DFT results

Calculations on the reaction Ge-Se + H2 → Ge-H + H-Se of one molecule with one Ge-Se bond in GeSe (amorphous) (lowest value found among bonds of this type) with r2SCAN+rVV10 (remark: this method missed its lab check on reaction energies; a learned potential made the glass) yield an E(product) − E(empty glass) − E(free molecule) of 0.09 eV.